Calculated properties

| Crystal | Case | Theory | Remark | Thermochemical threshold Eth(0 K) [eV] |
|---|---|---|---|---|
| the gas-phase dissociative electron attachment e⁻ + Os(OH)2 → Os(OH) + OH⁻ | - | B2GP-PLYP-D3(BJ)//ωB97X-D3(BJ) | not checked against measurements; a ground state's spin is unsure | 2.57 |
| gas-phase ion-pair formation e⁻ + Ga(allyl)Me2 → GaMe2⁺ + allyl⁻ + e⁻ | - | CCSD(T)//ωB97X-D3(BJ) | not checked against measurements | 8.13 |
| gas-phase ion-pair formation e⁻ + C6H5I → Ph⁺ + I⁻ + e⁻ | parent molecule: iodobenzene | CCSD(T)//ωB97X-D3(BJ) | not checked against measurements | 8.14 |
| gas-phase dissociative ionization e⁻ + As(SiMe3)Cl2 → As(SiMe3)Cl⁺ (rearranged) + Cl + 2 e⁻ | - | ωB97M-V//ωB97X-D3(BJ) | not checked against measurements | 10.97 |
| the gas-phase dissociative ionization e⁻ + ZrF(OH)3 → Zr(OH)3⁺ + F + 2 e⁻ | - | B2GP-PLYP-D3(BJ)//ωB97X-D3(BJ) | not checked against measurements | 13.03 |
| gas-phase dissociative electron attachment e⁻ + Si(OMe)3(O2CH) → Si(OMe)3 + O2CH⁻ | - | r2SCAN-D4//ωB97X-D3(BJ) | not checked against measurements | 1.84 |
| gas-phase EI fragmentation pathway RhCl(CO)2 + e⁻ → Rh(CO)2 + Cl⁺ + 2e⁻ | - | r2SCAN-D4//ωB97X-D3(BJ) | not checked against measurements | 16.85 |
| dissociative electron attachment to gas-phase CoOCl2 yielding CoCl2⁻ + O | - | ωB97M-V//ωB97X-D3(BJ) | not checked against measurements; unsure, as CCSD(T) disagrees | -1.24 |
| gas-phase DEA reaction ReO3(NH2) + e⁻ → ReO2(NH2) + O⁻ | - | ωB97M-V//ωB97X-D3(BJ) | not checked against measurements | 4.12 |
| gas-phase dissociative ionization e⁻ + Ta(NtBu)Br → Ta(NtBu)⁺ + Br + 2 e⁻ | - | ωB97M-V//ωB97X-D3(BJ) | not checked against measurements; a ground state's spin is unsure; spin-contaminated | 10.68 |
| gas-phase dissociative ionization e⁻ + SeMe(CF3) → Se(CF3) + CH3⁺ + 2 e⁻ | - | PBE0-D3(BJ)//ωB97X-D3(BJ) | not checked against measurements | 12.78 |
| gas-phase ion-pair formation e⁻ + AlHMe → AlH⁺ + CH3⁻ + e⁻ | - | PBE0-D3(BJ)//ωB97X-D3(BJ) | not checked against measurements | 10.27 |
| gas-phase dissociative ionization e⁻ + TeMe → Te⁺ + CH3 + 2 e⁻ | - | CCSD(T)//ωB97X-D3(BJ) | not checked against measurements | 11.05 |
| the gas-phase dissociative ionization e⁻ + Zn(NH2)2 → Zn(NH2) + NH2⁺ + 2 e⁻ | - | CCSD(T)//ωB97X-D3(BJ) | not checked against measurements | 14.90 |
| the gas-phase dissociative ionization e⁻ + GaMe(O2CH) → GaMe⁺ + O2CH + 2 e⁻ | - | CCSD(T)//ωB97X-D3(BJ) | not checked against measurements | 11.15 |
| gas-phase dissociative electron attachment e⁻ + MeSO3H → CH3SO3 + H⁻ | parent molecule: methanesulfonic acid | r2SCAN-D4//ωB97X-D3(BJ) | not checked against measurements | 3.51 |
| gas-phase dissociative ionization e⁻ + SiH2(NCMe) → SiH2⁺ + MeCN + 2 e⁻ | NCMe: acetonitrile | ωB97M-V//ωB97X-D3(BJ) | not checked against measurements | 9.89 |
| polar dissociation of an isolated MoS2 molecule to MoS⁺ and S⁻ by electron impact | - | CCSD(T)//ωB97X-D3(BJ) | not checked against measurements; some of this molecule's thresholds have a large triples correction; spin-contaminated | 9.96 |
| the gas-phase dissociative ionization e⁻ + RuCp(SiH3)(CO) → Ru(SiH3)(CO)⁺ (rearranged) + Cp + 2 e⁻ | - | PBE0-D3(BJ)//ωB97X-D3(BJ) | not checked against measurements | 11.33 |
| gas-phase DEA reaction SiHFI + e⁻ → SiFI + H⁻ | - | CCSD(T)//ωB97X-D3(BJ) | not checked against measurements | 1.22 |
| dissociative ionization of gas-phase NiClBr by electron impact to give NiCl⁺ + Br + 2e⁻ | - | ωB97M-V//ωB97X-D3(BJ) | not checked against measurements | 12.31 |
| gas-phase ion-pair formation e⁻ + SnHEt → SnEt⁺ + H⁻ + e⁻ | - | ωB97M-V//ωB97X-D3(BJ) | not checked against measurements | 8.51 |
| gas-phase dissociative ionization e⁻ + GaH2(NHtBu) → GaH(NHtBu) + H⁺ + 2 e⁻ | - | ωB97M-V//ωB97X-D3(BJ) | not checked against measurements | 16.91 |
| polar dissociation of an isolated ReOF2 molecule to ReOF⁺ and F⁻ by electron impact | - | ωB97M-V//ωB97X-D3(BJ) | not checked against measurements | 11.39 |